Simulation summary

compound  symmetry  system  method  result
TlCdSb  -  (010) slab, about 10 Å thick, with Hg for the outermost Tl  vdW-DF-C09  DOS within ~0.2 eV of EF 0.391 states/eV per atom
Ba2AuO2I  No. 166  -  BEEF-vdW  ΔHf -2.1 eV atom⁻¹
RbNaSe  P4/nmm  (100) surface, 9.6 Å film  HSE06 hybrid DFT  theoretical Eg^dir 2.580 eV
CuPtSb (110) surface  No. 216  6.4 Å film  PET-OMAD-S (machine-learned potential)  E_surf 1.0 J m⁻²